Q: What does ωB97X-D3(BJ) give for gaseous AlH(nBu)⁻ (singlet, anion of: butylhydridoaluminium)?
A: The zero-point energy is 3.434 eV.

Q: What does ωB97M-V//ωB97X-D3(BJ) give for the gas-phase dissociative electron attachment e⁻ + PhOMe → C7H7O (SMILES [CH2]Oc1ccccc1) + H⁻ (parent molecule: anisole) (remark: not checked against measurements)?
A: The thermochemical threshold energy at 0 K is 3.36 eV.

Task: estimate the r²SCAN result for a Ga atom (with a share of the trapped electrons; neighbours O at 1.84, 1.87 and 1.87 Å; nearest metal Ga at 2.44 Å; 1.49 Å from the defect) at an O vacancy (charge 0; the missing O was bonded to 3 Ga; nearest metals Ga at 1.5 Å, Ga at 1.6 Å, Ga at 2.2 Å, Ga at 3.4 Å and Ga at 3.7 Å) in amorphous gallium-zinc oxide (5:1 Ga:Zn) (remark: not checked against measurements; a learned potential made the glass; with the core hole its sign may differ).
Answer: initial-state Ga 1s binding-energy shift (relative to its element's mean in the defect-free film) -0.10 eV and initial-state Ga 1s binding-energy shift (relative to the same atom without the defect) -0.28 eV

Q: What does r²SCAN give for an O atom (bonded to 2 In and 2 Zn; 3.10 Å from the defect) at an O vacancy holding one H (charge -1; as H on metal; the missing O was bonded to 1 In, 1 Ga and 1 Zn; nearest metals Ga at 1.9 Å, Zn at 1.9 Å, In at 2.2 Å, In at 3.5 Å and Ga at 3.5 Å) in amorphous 2:1:2 indium-gallium-zinc oxide (remark: such values missed their lab check; a learned potential made the glass; it may ionize in a larger cell; metals trap two of the electrons, and in HSE06 such forms are almost never as stable as charge +1)?
A: The quadrupole coupling C_Q of ¹⁷O is 3.40 MHz and the field-gradient asymmetry η is 0.31.

Task: estimate the rev-vdW-DF2 result for SiSiSi adsorbed on Ir(211) (remark: an adsorbate's atoms are at most weakly bonded to each other).
Answer: net Bader charge on the adsorbate 2.25 e, work function change on adsorption (one adsorbate per 1.09 nm²) -0.12 eV and highest harmonic wavenumber of the adsorbate 297 cm-1

Q: What does r2SCAN-D4//ωB97X-D3(BJ) give for gaseous AsFCl2 (name: dichlorofluoroarsine) (remark: not checked against measurements)?
A: The adiabatic ionization energy is 10.67 eV, the adiabatic electron affinity is 1.70 eV and the anion vertical detachment energy is 3.58 eV.

Q: What does RPBE on rescaled rev-vdW-DF2 geometries give for one Ag-for-Si substitution 4.4 Å deep in tetragonal MoSi<sub>2</sub>(112) with Si termination (remark: the same calculation in rev-vdW-DF2 missed its lab check on pure metals)?
A: The substitution energy (Ag taken from solid Ag, Si returned to solid Si) is 3.06 eV.

Task: estimate the RPBE ΔSCF on r2SCAN+rVV10 geometries result for a C atom (bonded to 2 H, C and Ru; one of 2 alike) of intact adsorbed tricarbonyl(2,3-dimethylbutadiene)ruthenium on bare Mo(110) (coverage 0.89 per nm²) (remark: its lab check passed, but had no case like this; at best metastable, as a reacted form is lower).
Answer: core-level C 1s binding energy (from the Fermi level, calibrated to one measured line) 283.75 eV